{"compound": "MgLaAgSi2", "space_group": "I-4m2", "method": "HSE06", "ΔEf [eV/atom]": -0.5}
{"compound": "trigonal Nb4CSb2P", "space_group": "P-3m1, #164", "method": "GGA-PBEsol", "bulk modulus [GPa]": 163}